DFT results

NiPdF4 [I41md] by a study of an altermagnet's splitting in HSE06 (with r2SCAN+U's k-mesh correction) (remark: from a coarse k-mesh) -> HSE06 mean altermagnetic band splitting 0.043 eV
NiFeO(AsO4) [P4122] by a study of an altermagnet's splitting in HSE06 (with r2SCAN+U's k-mesh correction) (remark: from a coarse k-mesh) -> HSE06 mean altermagnetic band splitting 0.087 eV